Formula; System; Method; Remark; Calculated band gap at Γ of the host cell before the molecule is added [eV]
a-SrTiO3; reaction Sr-O + HCl → Sr-Cl + H-O of one molecule with one Sr-O bond, bond length 2.44 Å, site chosen for a low product, attacked atom Sr (7 O), leaving atom O (1 Ti, 3 Sr, at 100°, 105° and 111° to the bond); r2SCAN+rVV10; a learned potential made the glass; 3.28